With r2SCAN+rVV10, we obtain for PdGaGeIrTe2 (P21/c, No. 14) a net spin moment of 0.00 μB per atom.